formula	case	theory	theoretical E_gap [eV]
FrLuSe2	(11-20) slab, thickness: approx. 8 Å, indexing: ordered cell, substitution: Rb for outermost Fr	BEEF-vdW	1.83